Simulation summary

Task: estimate the r²SCAN+rVV10 shifted to the HSE06 gap result for C$_{17}$H$_{11}$NO (space group Pc).
Answer: computed onset above band gap 0.03 eV, onset of direct absorption at 10 per μm 2.42 eV, direct absorption at 589 nm 0.00 per μm and efficiency of an ideal solar cell 0.5 μm thick by direct absorption 13.6 %

Task: estimate the r²SCAN shifted to the HSE06 gap result for Bi$_{2}$YbO$_{4}$Cl (space group P4/mmm).
Answer: computed onset above band gap 0.94 eV, onset of direct absorption at 10 per μm 4.85 eV, direct absorption at 589 nm 0.00 per μm and efficiency of an ideal solar cell 0.5 μm thick by direct absorption 2.1 %

Q: What does r²SCAN+rVV10 shifted to the HSE06 gap give for SrTlSbI$_{6}$ (space group P312)?
A: The computed onset above band gap is 0.37 eV, the onset of direct absorption at 10 per μm is 2.97 eV, the direct absorption at 589 nm is 0.00 per μm and the efficiency of an ideal solar cell 0.5 μm thick by direct absorption is 6.2 %.

Q: What does r²SCAN+rVV10 shifted to the HSE06 gap give for C$_{12}$H$_{10}$Cu$_{3}$I$_{3}$N$_{6}$ (space group P$\bar{1}$)?
A: The computed onset above band gap is 0.11 eV, the onset of direct absorption at 10 per μm is 3.14 eV, the direct absorption at 589 nm is 0.00 per μm and the efficiency of an ideal solar cell 0.5 μm thick by direct absorption is 7.7 %.

Task: estimate the r²SCAN+U shifted to the HSE06 gap result for ZnV$_{3}$O$_{13}$P$_{3}$ (space group P2$_{1}$/m).
Answer: computed onset above band gap 0.86 eV, onset of direct absorption at 10 per μm 5.18 eV, direct absorption at 589 nm 0.00 per μm and efficiency of an ideal solar cell 0.5 μm thick by direct absorption 3.4 %

Q: What does r²SCAN+rVV10 shifted to the HSE06 gap give for UBa$_{2}$LiTe$_{5}$ (space group Cmc2$_{1}$)?
A: The computed onset above band gap is 0.18 eV, the onset of direct absorption at 10 per μm is 1.29 eV, the direct absorption at 589 nm is 19 per μm and the efficiency of an ideal solar cell 0.5 μm thick by direct absorption is 11.0 %.

Task: estimate the r²SCAN+rVV10 shifted to the HSE06 gap result for Au$_{3}$Na$_{2}$CsSb$_{2}$ (space group R$\bar{3}$m).
Answer: computed onset above band gap 0.03 eV, onset of direct absorption at 10 per μm 1.29 eV, direct absorption at 589 nm 48 per μm and efficiency of an ideal solar cell 0.5 μm thick by direct absorption 17.8 %

Task: estimate the r²SCAN shifted to the HSE06 gap + SOC result for HgSr$_{2}$O$_{2}$At$_{2}$ (space group C2/m).
Answer: computed onset above band gap 0.50 eV, onset of direct absorption at 10 per μm 3.66 eV, direct absorption at 589 nm 0.00 per μm and efficiency of an ideal solar cell 0.5 μm thick by direct absorption 6.0 %

Task: estimate the r²SCAN+rVV10 shifted to the HSE06 gap result for C$_{38}$H$_{34}$N$_{6}$O$_{2}$ (space group P$\bar{1}$).
Answer: computed onset above band gap 0.00 eV, onset of direct absorption at 10 per μm 0.91 eV, direct absorption at 589 nm 0.76 per μm and efficiency of an ideal solar cell 0.5 μm thick by direct absorption 14.5 %

Task: estimate the r²SCAN+rVV10 shifted to the HSE06 gap result for SnSbS2Br (space group P21/m).
Answer: computed onset above band gap 0.56 eV, onset of direct absorption at 10 per μm 2.95 eV, direct absorption at 589 nm 0.093 per μm and efficiency of an ideal solar cell 0.5 μm thick by direct absorption 12.6 %

Task: estimate the r²SCAN shifted to the HSE06 gap result for Li6Nb2O7 (space group P-1).
Answer: computed onset above band gap 0.24 eV, onset of direct absorption at 10 per μm 3.26 eV, direct absorption at 589 nm 1.5 per μm and efficiency of an ideal solar cell 0.5 μm thick by direct absorption 23.3 %

Q: What does r²SCAN+U shifted to the HSE06 gap give for NbCeRa$_{2}$O$_{6}$ (space group C2/m)?
A: The computed onset above band gap is 2.71 eV, the onset of direct absorption at 10 per μm is 5.83 eV, the direct absorption at 589 nm is 0.17 per μm and the efficiency of an ideal solar cell 0.5 μm thick by direct absorption is 3.6 %.

Q: What does r²SCAN+rVV10 shifted to the HSE06 gap give for C$_{24}$H$_{30}$N$_{8}$O$_{6}$S$_{2}$ (space group P$\bar{1}$)?
A: The computed onset above band gap is 0.79 eV, the onset of direct absorption at 10 per μm is 3.23 eV, the direct absorption at 589 nm is 0.00 per μm and the efficiency of an ideal solar cell 0.5 μm thick by direct absorption is 4.7 %.

Q: What does r²SCAN shifted to the HSE06 gap + SOC give for AlBiSeCl$_{4}$ (space group I$\bar{4}$)?
A: The computed onset above band gap is 0.54 eV, the onset of direct absorption at 10 per μm is 3.30 eV, the direct absorption at 589 nm is 0.00 per μm and the efficiency of an ideal solar cell 0.5 μm thick by direct absorption is 8.6 %.

Task: estimate the r²SCAN shifted to the HSE06 gap result for RuCuLaBaO$_{6}$ (space group P1).
Answer: computed onset above band gap 0.06 eV, onset of direct absorption at 10 per μm 2.73 eV, direct absorption at 589 nm 0.00 per μm and efficiency of an ideal solar cell 0.5 μm thick by direct absorption 11.1 %

Q: What does r²SCAN+rVV10 shifted to the HSE06 gap give for BiCa$_{2}$ (space group I4/mmm)?
A: The computed onset above band gap is 0.25 eV, the onset of direct absorption at 10 per μm is 1.73 eV, the direct absorption at 589 nm is 23 per μm and the efficiency of an ideal solar cell 0.5 μm thick by direct absorption is 11.2 %.